Computed values

[GGA-PBE] tetragonal BaNi₂As₂ (101), 11.5-Å-thick slab: density of states within about 0.2 eV of the Fermi energy = 0.692 states/eV per atom
[optB88-vdW] SrAu₂O₄ (space group I4₁/a, #88), neutral vacant gold site (Va_Au), 28-atom supercell, referenced to the pure elements (remark: doubtful: it includes the strain energy of another functional's geometry): ΔE_f = 4.30 eV
[GGA-PBEsol] ilmenite-type lithium metaarsenate (space group R-3, #148), phosphorus incorporated on the oxygen sublattice (P_O), 1 out of 24: cell spin magnetic moment = 1 Bohr magnetons, maximum site-projected spin moment = 0.374 Bohr magnetons
[GGA-PBE] Sc6AlIn3N10 (space group Pm): calculated band gap E_g = 1.14 eV
[WC] Al₃P₂As (010) (space group Imm2, #44), 11.8-Å-thick slab (remark: doubtful: it includes the strain energy of another functional's geometry): surface formation energy = 0.98 J/m²
[GGA-PBEsol] C40 TaSi2 (space group P6222), (0001) surface, 8.8 Å film: work function Φ = 4.28 eV; vs measured: TaSi2 (P6222): work function = 4.71 eV (298 K)
[PW91] Sb₄S₃SeTe₂, lead incorporated on the antimony sublattice (Pb_Sb) (site 3 of 4) in a sheet, 1 out of 16 (remark: doubtful): work function Φ = 5.15 eV
[r²SCAN] W₃MoSi₈ (space group Cmmm, #65), neutral molybdenum antisite on the tungsten site (Mo_W) (site 1 of 2), periodic cell with 36 atoms: density of states within about 0.4 eV of the Fermi energy = 0.096 states/eV per atom
[MACE-MPA-0+D3(BJ) (machine-learned potential)] In₂SeS (space group R3m, #160): modulus of rigidity (Hill average) = 15.44 GPa, Young's modulus (Voigt–Reuss–Hill average) = 38.84 GPa, C11 = 73.60 GPa, C12 = 28.27 GPa, C13 = 8.50 GPa, C33 = 31.91 GPa
[r²SCAN] xenotime YPO4 (space group I41/amd), (110) surface, 12.2 Å film: electron affinity χ = 2.16 eV
[HSE06@PBE] wurtzite InP (space group P63mc), (10-10) surface, 14.4 Å film: IP = 5.52 eV; vs measured: InP (F-43m): ionisation energy = 5.85 eV
[LDA] NiAl₇ (space group C2/m, #12), neutral nitrogen interstitial (Nᵢ), periodic cell with 32 atoms: density of states within about 0.4 eV of the Fermi energy = 0.358 states/eV per atom
[PET-MAD-S 1.6 (machine-learned potential)] Hf₅ZrAl₂N₂ (space group Cm, #8): modulus of rigidity (Hill average) = 91.70 GPa, Young's modulus (Voigt–Reuss–Hill average) = 223.1 GPa
[LDA] cadmium tin diarsenide (CdSnAs₂) (space group R-3m, #166), (11-20) surface plane, 6.0-Å-thick slab: density of states within about 0.2 eV of the Fermi energy = 0.805 states/eV per atom
[MS2] dhcp metallic silver (0001), 16.5-Å-thick slab: density of states within about 0.2 eV of the Fermi energy = 0.294 states/eV per atom
[GGA-PBE] Hf3ZrO8 (space group Amm2), Nb substituting for Hf (site 1 of 2), 1 in 6: cell spin magnetic moment = 1 Bohr magnetons, maximum site-projected spin moment = 0.455 Bohr magnetons